DFT results

Crystal	Space group	System	Theory	Remark	Result
monoclinic O5 Si1 Ti1 Zn1	No. 9	Cd at the Zn position, 1 of 4 replaced	GAM	doubtful: it includes the strain energy of another functional's geometry	ΔE_sub 0.6 eV
monoclinic Pt1 Y2 Zn5	No. 11	neutral Zn vacancy (7-fold site), 32-site supercell	HSE06	-	electronic DOS in a window of about ±0.4 eV centered on the Fermi energy 0.434 states/eV per atom
(010)-oriented orthorhombic Mo1 Nb2 W2 surface	No. 42	6.8 Å thick film	LDA	-	electronic DOS in a window of about ±0.2 eV centered on the Fermi energy 1.033 states/eV per atom
RbCuO2	C2/c	-	HSEsol	-	calculated lowest direct bandgap 3.232 eV
trigonal molybdenum mononitride	No. 156	H at the N position, 1 of 18 replaced	r2SCAN	-	electronic DOS in a window of about ±0.4 eV centered on the Fermi energy 0.484 states/eV per atom
hexagonal zirconium ditelluride	No. 186	two-dimensional crystal, 2-layer stack	HSE06+D3(BJ)	-	calculated bandgap 0.0 eV
tetragonal Ge2 La1 Mn1 Nb1	No. 119	-	PBEsol	-	atomic volume 19 Å^3/atom
(110)-oriented tetragonal Cr8 Ru1 surface	No. 139	18.1 Å thick film	HSE06	-	work function Φ 5.0 eV
beryllium nitride	-	slab cut parallel to the (10-10) plane, around 7 angstroms thick, outermost beryllium swapped out for zinc	HSE06	-	calculated lowest direct bandgap 2.636 eV
AuCu5	P-62m	-	HSE06	doubtful: it includes the strain energy of another functional's geometry	formation energy per atom 0.0 eV/atom
rhombohedral Cd3 Mg2 S3 Se2	No. 160	-	PET-MAD-S 1.6+D3(BJ) (machine-learned potential)	-	K_0 56 GPa
hexagonal close-packed aluminum	-	substitutional Sn impurity, 1 of 48 replaced	r²SCAN+SOC	doubtful: it includes the strain energy of another functional's geometry	ΔE_sub 1.2 eV
(100)-oriented tetragonal As1 Ca1 P1 Pd2 surface	No. 107	6.3 Å thick film	WC	-	electronic DOS in a window of about ±0.2 eV centered on the Fermi energy 0.374 states/eV per atom
monoclinic Bi4 Br1 Ca4 Cl2 I1 O8	No. 8	-	HSE06	-	formation energy per atom -2.0 eV/atom
(10-10)-oriented rhombohedral Al3 Pd4 Zr1 surface	No. 166	6.3 Å thick film	HSE06	-	electronic DOS in a window of about ±0.2 eV centered on the Fermi energy 0.392 states/eV per atom
YPt3P	Pm	neutral Pt vacancy (12-fold site), 30-atom cell	r2SCAN	-	largest displacement of a host atom 0.129 Å